DFT results

amorphous HfO2 with 6.7 OH per nm², reaction [C4H9S]* + ZrCl4 → Cl* + [C4H9S]ZrCl3 at a full inhibitor layer of butanethiol (bound by BuSH + OH* → C4H9S* + H2O; 3.3 per nm²), less one molecule per cell,, 1.19 nm² cell, gas at 10 Pa by transition-state theory on r2SCAN+rVV10 (remark: not checked against measurements; from a constrained structure, not a true saddle; one patch of a glass that a learned potential made; the separated products may be too high; with estimated vibrations) -> log10 of the net rate per site in s⁻¹ at 150 °C, ignoring competing reactions -4.4, log10 of the net rate per site in s⁻¹ at 250 °C, ignoring competing reactions 0.6, log10 of the net rate per site in s⁻¹ at 350 °C, ignoring competing reactions 2.7
pristine Cu(111), reaction Ru(chd)(CO)3 → Ru(CO)3* + chd* (Ru(chd)(CO)3 = tricarbonyl(1,3-cyclohexadiene)ruthenium) at a full inhibitor layer of acetylacetone (enol) (bound by Hacac → C5H7O2* + ½ H2; 2.7 per nm²), lateral cell area 1.48 nm², under 10 Pa of gas by transition-state theory on rev-vdW-DF2//r2SCAN+rVV10 (remark: not checked against measurements; a by-product's leaving isn't counted; from a constrained structure, not a true saddle; the inhibitors move aside, over an unknown barrier; the product can fall back, so it assumes a further step that takes 1 s; with estimated vibrations) -> log10 of the net rate per site in s⁻¹ at 150 °C, ignoring competing reactions -9.0, log10 of the net rate per site in s⁻¹ at 250 °C, ignoring competing reactions -9.7, log10 of the net rate per site in s⁻¹ at 350 °C, ignoring competing reactions -10.2
pristine Ru(0001), tetrakis(dimethylamido)hafnium adsorbed on a full inhibitor layer of diethyl disulfide (bound by Et2S2 → 2 C2H5S*; 2.5 per nm²), supercell area of 1.57 nm² by transition-state theory on optB88-vdW//r2SCAN+rVV10 (remark: not checked against measurements; with estimated vibrations) -> common logarithm of k_des in s⁻¹ for the molecularly adsorbed species leaving intact at 150 °C 9.9, common logarithm of k_des in s⁻¹ for the molecularly adsorbed species leaving intact at 250 °C 11.7, common logarithm of k_des in s⁻¹ for the molecularly adsorbed species leaving intact at 350 °C 12.9
hydroxylated wurtzite ZnO(0001) (5.6 bridging OH/nm²), bis(ethylcyclopentadienyl)ruthenium adsorbed on a full inhibitor layer of aniline (bound by aniline + OH* → C6H6N* + H2O; 4.9 per nm²), less one molecule per cell,, supercell area of 1.44 nm² by HSE06-D3(BJ)//r2SCAN+rVV10 (remark: not checked against measurements; the polar slab has an unscreened field) -> molecular ΔE_ads (negative for binding) -0.76 eV